Task: estimate the r2SCAN result for an O atom (bonded to 1 In, 1 Ga and 2 Zn; 3.50 Å from the defect) at an O vacancy holding one H (charge -1; as H on metal; the missing O was bonded to 1 In, 1 Ga and 1 Zn; nearest metals In at 1.7 Å, Ga at 1.8 Å, Zn at 2.1 Å, Zn at 2.8 Å and Ga at 3.1 Å) in amorphous InGaZnO<sub>4</sub> quenched at 3 K/ps (remark: such values missed their lab check; a learned potential made the glass; metals trap two of the electrons, and in HSE06 such forms are almost never as stable as charge +1).
Answer: oxygen-17 quadrupolar coupling C_Q -1.57 MHz and asymmetry parameter η of the electric field gradient tensor 0.70